Computed values

optB86b-vdW run on 3R-TaS2 (space group R3m) finished: interlayer sliding barrier = 1.50 meV Å⁻², sliding barrier ΔE_slide (larger value if there are two inequivalent gaps) = 1.50 meV Å⁻²
r2SCAN+D3 run on boron monosulfide (BS) (space group P6₃/mmc) finished: interlayer sliding barrier = 1.38 meV Å⁻², sliding barrier ΔE_slide (larger value if there are two inequivalent gaps) = 1.38 meV Å⁻²
r2SCAN+rVV10 run on r-BN (space group R3m) finished: interlayer sliding barrier = 0.97 meV Å⁻², sliding barrier ΔE_slide (larger value if there are two inequivalent gaps) = 0.97 meV Å⁻²
r2SCAN+rVV10 run on 2H-molybdenum(IV) selenide finished: interlayer sliding barrier = 2.75 meV Å⁻², sliding barrier ΔE_slide (larger value if there are two inequivalent gaps) = 2.75 meV Å⁻²